When B substituting for C (site 3 of 3) in Si6C5Ge (Pmm2, no. 25) (with 10% boron) is calculated with GFN1-xTB (tight binding), the density of states within about 0.4 eV of the Fermi level is 0.090 states/eV per atom.

We ran optB86b-vdW on NaAgSc2Te2Se2 (P4/mmm, no. 123) and found that its density of states within about 0.4 eV of the Fermi level is 0.315 states/eV per atom.